DFT results

wurtzite AlN with Nd on 16.7% of the cation sites, stress-free, one quasi-random Al40Nd8N48 cell, lowest unconstrained path found for polarization reversal in 48 formula units by DFT (r2SCAN) (remark: not checked against measurements; the saddle is unconfirmed) → polarization switching barrier 56.9 meV per formula unit
wurtzite GaN with 33.3% Y on the cation sublattice, σ = 0, Ga32Y16N48 SQS (one configuration), lowest path found for P reversal of 48 f.u., no constraint on the path by DFT (LDA) (remark: not checked against measurements) → polarization switching barrier 55.7 meV per formula unit
wurtzite AlN with Ca on 12.5% of the cation sites and Si on 12.5% of the cation sites, stress-free, one quasi-random Al36Ca6Si6N48 cell, uniform polarization reversal through the layered hexagonal structure by HSE06 on r²SCAN+rVV10 geometries (remark: not checked against measurements) → polarization switching barrier 271.6 meV per formula unit
wurtzite AlN with 8.33% Gd on the cation sublattice, (0001) epitaxial film, biaxial strain of -3%, alloy modelled by one Al44Gd4N48 SQS, spatially uniform P reversal passing through hexagonal BN-like layers by DFT (r2SCAN) (remark: not checked against measurements) → polarization switching barrier 631.4 meV per formula unit, energy difference between the reversed and initial states at fixed dopant positions 0.8 meV per formula unit
polar orthorhombic (Pca21) Hf0.5Zr0.5O2 with Si on 6.25% of the cation sites, (001)-oriented film at -2% epitaxial strain, biaxial, one Hf15Zr15Si2O64 special quasirandom structure, uniform switching through the t-phase by r²SCAN+rVV10 (remark: not checked against measurements) → polarization switching barrier 37.9 meV per formula unit, energy difference between the reversed and initial states at fixed dopant positions 4.1 meV per formula unit, spontaneous polarization Ps (half the switched charge along c) 50.1 μC/cm²
polar orthorhombic (Pca21) ZrO2 with Ce on 6.25% of the cation sites, (111) film at -2% biaxial strain, one quasi-random Zr30Ce2O64 cell, lowest unconstrained path found for polarization reversal in 32 formula units by DFT (LDA) (remark: not checked against measurements) → polarization switching barrier 11.1 meV per formula unit
polar orthorhombic (Pca21) Hf0.5Zr0.5O2 with Ti on 18.8% of the cation sites, σ = 0, Hf13Zr13Ti6O64 SQS (one configuration), lowest path found for P reversal of 32 f.u., no constraint on the path by HSE06 on r²SCAN+rVV10 geometries (remark: not checked against measurements) → polarization switching barrier 13.9 meV per formula unit
ferroelectric orthorhombic phase of HfO2 with 12.5% Ce on cation sites, the dopants filling neighbouring cation layers perpendicular to [010] one after another, crossing pathway (O through the cation planes, via Pbcm), uniform ferroelectric switching in a Hf28Ce4O64 supercell at zero stress by HSE06 on r²SCAN+rVV10 geometries (remark: not checked against measurements) → polarization switching barrier 193.6 meV per formula unit
Ga/Ta co-substituted Pca2₁ Hf0.5Zr0.5O2 (Ga on 12.5% of cation sites, Ta on 12.5% of cation sites), stress-free, one SQS (Hf12Zr12Ga4Ta4O64), homogeneous switching, polar layers become spacers and spacers become polar by DFT (r2SCAN) (remark: not checked against measurements; another path to the same state is lower) → polarization switching barrier 13.3 meV per formula unit
wurtzite AlN with 4.17% Yb on the cation sublattice, unstressed, one Al46Yb2N48 SQS, uniform polarity inversion across the flat-layer hexagonal state by r²SCAN+rVV10 (remark: not checked against measurements) → polarization switching barrier 219.6 meV per formula unit, energy difference between the reversed and initial states at fixed dopant positions 0.0 meV per formula unit, spontaneous polarization Ps (half the switched charge along c) 131.9 μC/cm²
wurtzite AlN with 16.7% Yb on the cation sublattice, unstressed, one Al40Yb8N48 SQS, uniform polarity inversion across the flat-layer hexagonal state by HSE06 on r²SCAN+rVV10 geometries (remark: not checked against measurements) → polarization switching barrier 213.3 meV per formula unit
wurtzite AlN with Y on 25% of the cation sites, stress-free, one quasi-random Al36Y12N48 cell, uniform polarization reversal through the layered hexagonal structure by DFT-PBEsol (remark: not checked against measurements) → polarization switching barrier 188.7 meV per formula unit, energy difference between the reversed and initial states at fixed dopant positions 9.7 meV per formula unit